First-principles data

monoclinic HfO2 (space group #14), Nb_Hf–Mg_Hf complex, charge 0, spin 1/2, about C1 symmetry, nucleus: O with 3 Hf at 2.03 to 2.16 Å, 2.88 Å from the atom with the most spin / hybrid DFT (HSE06) (remark: this charge is never the stable one) / Fermi contact hyperfine coupling a_iso of ¹⁷O: -4.61 MHz / anisotropic ¹⁷O hyperfine coupling constant b (A∥ = a + 2b): -4.98 MHz / nuclear quadrupole coupling constant of ¹⁷O: -0.96 MHz / electric field gradient asymmetry parameter: 0.61 / spin density integrated over the atom's Voronoi cell: 0.027 electrons / net s-electron spin within the atom's projector augmented-wave sphere: 0.001 electrons
(101) surface of α-cristobalite SiO2 with 4.9 Q³ silanols/nm², band of the O-H stretch of weakly hydrogen-bonded OH bonded to Si (the higher in wavenumber of 2 such; 2 modes per cell) at the reacting site before the step O-H* + InMe3 → O-InMe2* + CH4, 1.6 nm² surface cell / rev-vdW-DF2 (remark: such values missed their lab check in r2SCAN+rVV10) / intensity-weighted mean harmonic frequency: 3622 cm⁻¹